* γ-N4Sn3: MACE-MPA-0 (machine-learned potential) ΔE (vs. I-43d phase) -140.9 meV atom⁻¹
* hexagonal P4Si3 (space group P6_3/m): PET-OMat-S (machine-learned potential) ΔE (vs. I-43d phase) 55.47 meV atom⁻¹
* gamma-N4Si3: DFT (PBEsol) ΔE (vs. I-43d phase) -5.73 meV atom⁻¹